Calculated properties

Q: What does G0W0@ωB97X-D3(BJ)//ωB97X-D3(BJ) give for gaseous ZrCl4(py) (name: tetrachloro(pyridine)zirconium) (remark: not checked against measurements)?
A: The binding energy of occupied level 1 counted down from the HOMO, degenerate levels counted once is 10.6 eV, the binding energy of occupied level 2 counted down from the HOMO, degenerate levels counted once is 10.9 eV, the binding energy of occupied level 3 counted down from the HOMO, degenerate levels counted once is 11.3 eV, the binding energy of occupied level 4 counted down from the HOMO, degenerate levels counted once is 11.4 eV, the binding energy of occupied level 5 counted down from the HOMO, degenerate levels counted once is 11.5 eV and the binding energy of occupied level 6 counted down from the HOMO, degenerate levels counted once is 11.9 eV.